transition-state theory on r2SCAN+rVV10 (no better than guessing on published processes) gives the initial uptake of (cyclopentadienyl)trimethoxohafnium after the inhibitor bis(dimethylamino)dimethylsilane (100 Pa; a full layer wherever it stays) on pristine Cu(111) compared to a-SiO2 with a surface OH density of 4.1 per nm² (P_prec = 10 Pa) (remark: this method missed its lab check on sticking probabilities; first steps on ideal surfaces, not a film's selectivity; one patch of a glass that a learned potential made; the limits are for a further step that takes 1 s or no time; the slab has a lower form; this approach missed its lab check on selectivity; uptake on SiO2 is rough) a lower limit of log10 of the uptake rate on Cu(111) over that on SiO2 (150 °C) of 7.2, a lower limit of log10 of the uptake rate on Cu(111) over that on SiO2 (250 °C) of 3.9, a lower limit of log10 of the uptake rate on Cu(111) over that on SiO2 (350 °C) of 2.7, a upper limit of log10 of the uptake rate on Cu(111) over that on SiO2 (150 °C) of 8.7, a upper limit of log10 of the uptake rate on Cu(111) over that on SiO2 (250 °C) of 7.8 and a upper limit of log10 of the uptake rate on Cu(111) over that on SiO2 (350 °C) of 6.9.